DFT-PBEsol gives a neutral vacant Al site (VAl) in AlAg (P-6m2) (under +0.8% of biaxial strain in the (0001) plane, 36-atom cell, Ag-rich) an E_f of 0.10 eV.
MACE-MPA-0 (machine-learned potential) predicts that neutral In on the Cd site (InCd) in AlInCdO4 (R3m) (28-atom cell, from the pure elements) has an E_f of -0.71 eV.
DFT-PBEsol predicts that neutral S on the Sn site (SSn) in a sheet of tin disulfide (36-atom cell, Sn-rich) has an E_f of 3.35 eV.
PBE+D3 predicts that a neutral Sn vacancy in rutile SnO2 (P42/mnm) (24-atom cell, Sn-rich) (remark: doubtful: it includes the strain energy of another functional's geometry) has an E_f of 11.44 eV.
DFT-PBE gives a neutral Al interstitial (Al_i) in AlGaIn2O6 (P-6m2) (30-atom cell, from the pure elements) an E_f of 1.39 eV.
PET-OMat-S (machine-learned potential) predicts that a neutral Te-on-Bi antisite in a sheet of BiSbTe3 (20-atom cell, from the pure elements) has an E_f of 1.06 eV.
DFT (LDA) predicts that a neutral vacant Mg site (VMg) (site 2 of 2) in SnMg2SiN4 (I-4) (32-atom cell, from the pure elements) has an E_f of 7.08 eV.
PET-OMat-S (machine-learned potential) predicts that a neutral Mo-on-Ti antisite in TiMoC2 (R-3m) (28-atom cell, from the pure elements) has an E_f of 2.36 eV.
DFT-PBEsol predicts that a neutral N interstitial (N_i) in β-silicon nitride (P6_3/m) (28-atom cell, N-rich) (remark: doubtful: it includes the strain energy of another functional's geometry) has an E_f of 4.79 eV.
MACE-MPA-0 (machine-learned potential) gives a neutral vacant Ti site (VTi) (next to 6 N) in Ti4CN3 (Pm-3m) (32-atom cell, from the pure elements) an E_f of 4.08 eV.
WC predicts that neutral Cd on the Te site (CdTe) (site 1 of 2) in CdBe3S2Te2 (R3m) (32-atom cell, from the pure elements) (remark: doubtful: it includes the strain energy of another functional's geometry) has an E_f of 4.45 eV.
SevenNet-l3i5 (machine-learned potential) gives neutral interstitial F (F_i) in carbon (Fd-3m) (54-atom cell, from the pure elements) an E_f of 9.46 eV.
DFT (LDA) gives neutral Sb on the Te site (SbTe) (site 4 of 5) in AlSb2BiTe5 (P3m1) (36-atom cell, from the pure elements) (remark: doubtful: it includes the strain energy of another functional's geometry) an E_f of 0.27 eV.
optB88-vdW gives a neutral Li interstitial in rock-salt RbBr (Fm-3m) (32-atom cell, Br-rich) (remark: doubtful: it includes the strain energy of another functional's geometry) an E_f of 1.33 eV.
DFT-PBE predicts that a neutral C interstitial in LaB6 (Pm-3m) (28-atom cell, La-rich) (remark: doubtful: it includes the strain energy of another functional's geometry) has an E_f of 4.62 eV.
DFT-PBEsol gives a neutral Se vacancy in rock-salt SnSe (Fm-3m) (32-atom cell, Se-rich) (remark: doubtful) an E_f of 2.01 eV.